First-principles data

Within SevenNet-l3i5 (machine-learned potential), ScMnGe(10-10) surface (P-62m, no. 189) (11.3-Å-thick slab) is found to have a γ_surf of 1.51 J m⁻².
Within SevenNet-0 (machine-learned potential), GdPd2Si(001) surface (Pnma, no. 62) (8.3-Å-thick slab) is found to have a γ_surf of 1.16 J m⁻².
ZrTiMo2C4(010) surface (C2/m, no. 12) (7.7-Å-thick slab) was studied in SevenNet-l3i5 (machine-learned potential), where its γ_surf equals 2.62 J m⁻².
Within AM05, YZnRhGe2(100) surface (I-4m2, no. 119) (6.0-Å-thick slab) (remark: doubtful: it includes the strain energy of another functional's geometry) is found to have a γ_surf of 1.62 J m⁻².
Within HSE06, TaIrNiZn(100) surface (I-4m2, no. 119) (5.8-Å-thick slab) (remark: doubtful: it includes the strain energy of another functional's geometry) is found to have a γ_surf of 2.63 J m⁻².
Co3PtNi2(001) surface (I41/amd, no. 141) (15.8-Å-thick slab) was studied in r2SCAN, where its γ_surf equals 2.56 J m⁻².
YOs2Si2(100) surface (I4/mmm, no. 139) (8.2-Å-thick slab) was studied in PET-OMat-S (machine-learned potential), where its γ_surf equals 2.34 J m⁻².
The (10-10) surface of Sc3RhAl3Sn2 (P-62m) (12.0 Å film) was studied in HISS (remark: doubtful: it includes the strain energy of another functional's geometry), where its γ_surf equals 1.15 J m⁻².
Ta2NbP(010) surface (Cmcm, no. 63) (9.6-Å-thick slab) was studied in PBEsol, where its γ_surf equals 2.78 J m⁻².
Y3PdAl3Si2(10-10) surface (P-62m, no. 189) (17.8-Å-thick slab) was studied in PET-OMat-S (machine-learned potential), where its γ_surf equals 1.17 J m⁻².
Y3Co2Ni(110) surface (P4/mmm, no. 123) (9.4-Å-thick slab) was studied in HSE12s (remark: doubtful: it includes the strain energy of another functional's geometry), where its γ_surf equals 1.27 J m⁻².
Within SevenNet-l3i5 (machine-learned potential), La2CuZnSi2(11-20) surface (P-6m2, no. 187) (8.3-Å-thick slab) is found to have a γ_surf of 1.16 J m⁻².
Within PET-OMat-S (machine-learned potential), Ti4Ru5Sn(110) surface (P4/mmm, no. 123) (8.7-Å-thick slab) is found to have a γ_surf of 2.08 J m⁻².
RhAl8(100) surface (I4/mmm, no. 139) (12.6-Å-thick slab) was studied in r2SCAN, where its γ_surf equals 1.10 J m⁻².
Within LDA, the (001) surface of Pt5PdCu6 (P2/m) (19.5 Å film) (remark: doubtful: it includes the strain energy of another functional's geometry) is found to have a γ_surf of 2.14 J m⁻².
RbSb2(110) surface (C2/m, no. 12) (15.9-Å-thick slab) was studied in HISS (remark: doubtful: it includes the strain energy of another functional's geometry), where its γ_surf equals 0.59 J m⁻².
Ag4Al5(100) surface (I4/mmm, no. 139) (4.3-Å-thick slab) was studied in EAM (force field), where its γ_surf equals 1.17 J m⁻².
Ag5BiTe6(010) surface (C2/m, no. 12) (18.6-Å-thick slab) was studied in SCAN+rVV10 (remark: doubtful: it includes the strain energy of another functional's geometry), where its γ_surf equals 0.56 J m⁻².
Pt2Ni5Ga2(100) surface (C2/m, no. 12) (10.5-Å-thick slab) was studied in OFR2 (remark: doubtful: it includes the strain energy of another functional's geometry), where its γ_surf equals 2.20 J m⁻².
Ba5CaMg4(101) surface (P4/mmm, no. 123) (4.2-Å-thick slab) was studied in MACE-MPA-0 (machine-learned potential), where its γ_surf equals 0.43 J m⁻².
Within HSE06, RbKCd2As2(11-20) surface (P-3m1, no. 164) (4.5-Å-thick slab) is found to have a γ_surf of 0.34 J m⁻².
Within LDA, SrRh2(10-10) surface (P63/mmc, no. 194) (4.7-Å-thick slab) (remark: doubtful: it includes the strain energy of another functional's geometry) is found to have a γ_surf of 1.56 J m⁻².
The (010) surface of YbBr2 (Pbca) (13.5 Å film) was studied in r2SCAN, where its γ_surf equals 0.45 J m⁻².
Within SG4, ZrRh8Sb2(001) surface (Immm, no. 71) (12.1-Å-thick slab) (remark: doubtful: it includes the strain energy of another functional's geometry) is found to have a γ_surf of 2.06 J m⁻².